Calculated properties

r2SCAN run on Zr4NiSn [P4/mcc], Pb substituting for Sn, 1 in 4 finished: ΔE_sub = 0.77 eV
r²SCAN+SOC run on CaPt₂ScTi [I4̄m2], Nb-on-Sc substitution, 1 in every 5 substituted (remark: doubtful: it includes the strain energy of another functional's geometry) finished: ΔE_sub = 1.18 eV
r2SCAN run on Ag2ZnSiO4 [Pc], Re substituting for Zn, 1 in 4 (remark: doubtful: two programs disagree under PBEsol) finished: ΔE_sub = 3.64 eV
HSE06 run on GaPPd₅ [P4/mmm], In-on-Ga substitution, 1 in every 4 substituted finished: ΔE_sub = 0.03 eV
r²SCAN+rVV10 run on SnS2 [R-3m], Fe substituting for Sn (site 1 of 2), 1 in 12 (remark: doubtful: the run may have ended in a false, metastable or unconverged electronic or spin state) finished: ΔE_sub = 1.29 eV
r²SCAN+D4 run on Ba₂S₄Si [P2₁/m], Al-on-Si substitution, 1 in every 4 substituted finished: ΔE_sub = 0.67 eV
r2SCAN run on beta-O₂Se [Pmc2₁], vanadium-on-Se substitution (site 2 of 2), 1 in every 8 substituted (remark: doubtful: it includes the strain energy of another functional's geometry) finished: ΔE_sub = -4.83 eV
PET-OMat-S+D3(BJ) (machine-learned potential) run on ordered Cd₀.₅Zn₀.₅S [I4̄m2], Se-on-S substitution (next to 2 Cd and 2 Zn), 1 in every 16 substituted finished: ΔE_sub = 0.39 eV
PBEsol run on Cu2ZnSiS4 [Pmn21], In substituting for Zn, 1 in 4 finished: ΔE_sub = 1.62 eV
HSE06 run on CaS₂Sn [P4/nmm], Ge-on-Sn substitution, 1 in every 8 substituted finished: ΔE_sub = 0.57 eV
PBEsol run on orthorhombic AsCu₃S₄, B-on-As substitution, 1 in every 4 substituted finished: ΔE_sub = -0.82 eV
AM05 run on MoSi2-type AlAu₂ [I4/mmm], Pb-on-Al substitution, 1 in every 9 substituted (remark: doubtful: it includes the strain energy of another functional's geometry) finished: ΔE_sub = 2.46 eV
r2SCAN run on Mg₃TiZn₈ [P3m1], Cd-on-Mg substitution (next to 4 Mg and 12 Zn), 1 in every 9 substituted finished: ΔE_sub = 0.35 eV
TM run on B₂BiFO₄ [P3₂], Zn-on-B substitution (next to 1 F and 3 O), 1 in every 6 substituted (remark: doubtful: it includes the strain energy of another functional's geometry) finished: ΔE_sub = 4.97 eV
r2SCAN run on Ba2AuSn3 [Fmmm], Al substituting for Sn (site 1 of 2), 1 in 12 finished: ΔE_sub = 0.32 eV
PET-OMat-S (machine-learned potential) run on Co₃FeSi₄ [R3], Ge-on-Si substitution (next to 6 Co, 1 Fe and 6 Si), 1 in every 16 substituted finished: ΔE_sub = 1.00 eV
HSE06 run on TlSe-type In₀.₅Ga₀.₅Te [I4/mcm], Ge-on-Te substitution, 1 in every 16 substituted finished: ΔE_sub = 2.12 eV
PET-MAD-S 1.6 (machine-learned potential) run on LaRhPdGa2 [I-4m2], Si substituting for Ga, 1 in 10 (remark: doubtful: it relaxed to a cell whose proportions differ from the given one's by over 8%) finished: ΔE_sub = -0.41 eV
r2SCAN run on wurtzite BP [P6₃mc], Li-on-B substitution, 1 in every 24 substituted finished: ΔE_sub = 3.77 eV
MACE-MPA-0 (machine-learned potential) run on Al₃Pd₂PtZr₃ [P31m], Ni-on-Pd substitution, 1 in every 6 substituted finished: ΔE_sub = 0.47 eV
r2SCAN run on Mg3HgS4 [Cmmm], P substituting for S (next to 2 Hg and 4 Mg), 1 in 16 finished: ΔE_sub = 2.54 eV
PET-OMat-S (machine-learned potential) run on ErPt₂ Laves phase, Zr-on-Er substitution, 1 in every 8 substituted (remark: not the ground state) finished: ΔE_sub = 1.02 eV
MS-B86bl run on D019 InTi₃, Sn-on-In substitution, 1 in every 6 substituted (remark: doubtful: it includes the strain energy of another functional's geometry) finished: ΔE_sub = -0.75 eV
r2SCAN run on InMn₂O₆Ta [R3], N-on-O substitution (site 1 of 2), 1 in every 24 substituted finished: ΔE_sub = 3.47 eV
LDA run on Mg3Y3Ir2Zn [P31m], Ta substituting for Y, 1 in 9 (remark: doubtful: it includes the strain energy of another functional's geometry) finished: ΔE_sub = 1.65 eV
MS0 run on As₄Ga₃In₃P₂ [P1], S-on-As substitution (site 3 of 4), 1 in every 8 substituted (remark: doubtful: it includes the strain energy of another functional's geometry) finished: ΔE_sub = -0.01 eV
SOGGA11 run on AuCoSn₆ [R3̄], Pt-on-Au substitution, 1 in every 4 substituted (remark: doubtful: it includes the strain energy of another functional's geometry) finished: ΔE_sub = -0.56 eV
r2SCAN run on Pd₃Se₄ [R3̄m], P-on-Se substitution (site 1 of 2), 1 in every 16 substituted (remark: doubtful: it includes the strain energy of another functional's geometry) finished: ΔE_sub = 0.76 eV
PBEsol run on orthorhombic GeMgN₂ [Pna2₁], As-on-N substitution (site 2 of 2), 1 in every 16 substituted finished: ΔE_sub = 2.73 eV
TM run on Si₄TaW [C2/m], Ge-on-Si substitution (next to 5 Si, 4 Ta and 1 W), 1 in every 24 substituted (remark: doubtful: it includes the strain energy of another functional's geometry) finished: ΔE_sub = 0.56 eV
HSE06 run on Au6Si [P4/mmm], Cu substituting for Au (site 2 of 3), 1 in 24 finished: ΔE_sub = -0.15 eV
PBEsol run on KCNSe [P21/c], Na substituting for K, 1 in 8 (remark: doubtful: the cell isn't fully relaxed) finished: ΔE_sub = 0.37 eV